Calculated properties

P63/mmc AgAlO2(10-10) on Pm-3m BaSnO3(110) by r2SCAN+rVV10 → work of separation 0.946 J/m², shortest distance across 1.96 Å, interface dipole 0.776 eV
ScAl3N4(010) (Cm) [wurtzite (11-20)] grown on Ga2AsP(100) (P-4m2) [zincblende (110)] by r2SCAN+rVV10 → work of separation 1.28 J/m², shortest distance across 1.76 Å, interface dipole -1.14 eV
GaN(11-20) (P6_3mc) grown on MgGeN2(010) (Pna2_1) by r2SCAN+rVV10 → work of separation 4.10 J/m², shortest distance across 1.89 Å, interface dipole 0.724 eV
TaSi2(10-10) (P6_422) grown on GdSb(100) (Fm-3m) by r2SCAN+rVV10 → work of separation 1.74 J/m², shortest distance across 2.75 Å, contact potential -0.349 eV
Re(0001) (P6_3/mmc) grown on Pr2O2S(0001) (P-3m1) by r2SCAN+rVV10 (remark: this method failed a lab check: work of separation) → work of separation 1.41 J/m²
P21/m ZrSe3(001) on R-3m CdCN2(11-20) by r2SCAN+rVV10 → work of separation 0.332 J/m², shortest distance across 3.20 Å, interface dipole -0.255 eV
ZrO2(101) (P4_2/nmc) grown on GeSb2Te4(0001) (R-3m) by r2SCAN+rVV10 → work of separation 0.371 J/m², shortest distance across 2.97 Å, interface dipole 0.133 eV
TaSe3(10-2) (P2_1/m) grown on NaInSe2(11-20) (R-3m), lattice match 2 by r2SCAN+rVV10 (remark: this method failed a lab check: work of separation) → work of separation 0.141 J/m²
TaSi2(10-11) (P6_422) grown on GaN(110) (F-43m) by r2SCAN+rVV10 (remark: this method failed a lab check: work of separation) → work of separation 2.54 J/m²
Fm-3m Pt(100) on I41/a SrZnF4(001) by r2SCAN+rVV10 (remark: this method failed a lab check: work of separation) → work of separation 0.570 J/m²
P63/mmc Mg(0001) on P4/nmm ZrSiS(001) by r2SCAN+rVV10 → work of separation 0.762 J/m², shortest distance across 2.45 Å, contact potential -0.951 eV
ZnS(110) (F-43m) grown on BaSb2O6(10-12) (P-31m), lattice match 3 by r2SCAN+rVV10 → work of separation 0.876 J/m², shortest distance across 1.90 Å, interface dipole 0.804 eV
PtSe2(0001) (P-3m1) grown on La(111) (Fm-3m) by r2SCAN+rVV10 → work of separation 2.28 J/m², shortest distance across 3.01 Å, contact potential 1.56 eV
Hf(10-10) (P6_3/mmc) grown on C(100) (Fd-3m) by r2SCAN+rVV10 (remark: this method failed a lab check: work of separation) → work of separation 5.40 J/m²
Bi(0001) on MoN-ended MoN(11−20) by r2SCAN+rVV10 → work of separation 1.18 J/m², contact angle 0 degrees, spacing 2.44 Å
Fe3Si(110) (Fm-3m) grown on Ti5Se4(100) (I4/m) by r2SCAN+rVV10 → work of separation 1.50 J/m², shortest distance across 2.32 Å, contact potential 1.33 eV
SnSe(010) (Cmcm) grown on Pb2ZrTiO6(110) (I4mm) [perovskite (100)] by r2SCAN+rVV10 → work of separation 0.918 J/m², shortest distance across 2.85 Å, interface dipole 0.343 eV
Bi2Ir2O7(111) (Fd-3m) grown on Zn(0001) (P6_3/mmc) by r2SCAN+rVV10 → work of separation 1.51 J/m², shortest distance across 1.93 Å, contact potential 1.57 eV
R-3m Bi3Se4(0001) on Pm-3m TmAu(111) by r2SCAN+rVV10 → work of separation 2.84 J/m², shortest distance across 2.72 Å, contact potential 1.95 eV
bilayer of Nb2CSe2 by r2SCAN+rVV10 (remark: this method failed a lab check: work of separation) → work of separation 0.379 J/m²
PbS(111) (Fm-3m) grown on GeSb2Te4(0001) (R-3m) by r2SCAN+rVV10 → work of separation 0.325 J/m², shortest distance across 3.48 Å, interface dipole -0.216 eV
Nb(110) (Im-3m) grown on YPd3(110) (Pm-3m) by r2SCAN+rVV10 → work of separation 3.98 J/m², shortest distance across 2.61 Å, contact potential 0.220 eV
Pn-3m Ag2O(100) on P-4m2 CdZnTe2(100) [zincblende (110)] by r2SCAN+rVV10 → work of separation 1.16 J/m², shortest distance across 2.17 Å, interface dipole -0.166 eV
GaF3(10-14) (R-3c) grown on Xe(110) (Fm-3m) by r2SCAN+rVV10 → work of separation 0.0947 J/m², shortest distance across 3.31 Å, interface dipole 0.353 eV
Au(111) (Fm-3m) grown on Lu2O3(100) (Ia-3), lattice match 3 by r2SCAN+rVV10 (remark: this method failed a lab check: work of separation) → work of separation 1.15 J/m²
LaNi2(100) (Fd-3m) grown on HfO2(100) (Pca2_1) by r2SCAN+rVV10 (remark: this method failed a lab check: work of separation) → work of separation 2.00 J/m²
TaRu(101) (P4/mmm) grown on Hf2N2S(0001) (P-3m1) by r2SCAN+rVV10 (remark: this method failed a lab check: work of separation) → work of separation 2.99 J/m²
MgSiN2(100) (Pna2_1) grown on CuInSe2(110) (I-42d), lattice match 2 by r2SCAN+rVV10 → work of separation 1.02 J/m², shortest distance across 1.96 Å, interface dipole -0.771 eV
Fm-3m Au(110) on P21/c Pt5Se4(001) by r2SCAN+rVV10 → work of separation 1.44 J/m², shortest distance across 2.55 Å, contact potential -0.321 eV
Na(110) (Im-3m) grown on PdGa(110) (P2_13) by r2SCAN+rVV10 → work of separation 1.42 J/m², shortest distance across 2.78 Å, contact potential -1.88 eV
Im-3m Ta(110) on Cmcm Sr2Ta2O7(010) by r2SCAN+rVV10 (remark: this method failed a lab check: work of separation) → work of separation 1.55 J/m²
CaS(100) (Fm-3m) grown on LiOH(001) (P4/nmm) by r2SCAN+rVV10 → work of separation 0.396 J/m², shortest distance across 2.10 Å, interface dipole 1.51 eV